crystal, symmetry, system, theory, work function Φ [eV]
tetragonal UAsTe (100) surface, P4/nmm, 8.1 Å film, r2SCAN, 4.58
monoclinic Sr₂Pd₂Zn₃ (110) surface, C2/m, 11.4 Å film, r²SCAN+D3(BJ)-ATM, 2.67
tetragonal Ag₇Al (100) surface, I4/mmm, 6.1 Å film, r²SCAN+SOC, 4.28
Ca₂Pd₂Bi, -, "thin film exposing the (100) face, about 8 Å thick (on the ordered crystal's own axes), with Sr for the outermost Ca", MS1, 2.33
orthorhombic ScRhGe (010) surface, Pnma, 6.2 Å film, EV93, 3.64
orthorhombic SrMg₅In₂ (010) surface, Immm, 8.7 Å film, r²SCAN+D3(BJ), 3.43
rhombohedral Pb₂TaRuO₆ (112̄0) surface, R3̄, 8.5 Å film, PBEsol, 4.77
tetragonal WSi (101) surface, P4/nmm, 11.0 Å film, mBEEF, 4.87